single Ir atom adsorbed on Os(0001) | PBEsol (remark: the same calculation in r2SCAN+rVV10 missed its lab check on barriers) | adatom migration barrier for hopping in the most favourable direction: 0.684 eV